- ordered In0.8Al0.2N (I-4m2): TASK electron effective mass 0.11 mₑ
- Ca1 Cu3 O12 Sn4 (Im-3), O-site Se (SeO), 1 in 24: r2SCAN unit cell dimension a 7.765 Å, average distance from the dopant site to its 3 nearest neighbors 2.348 Å, relative change in mean atomic volume 3.962 %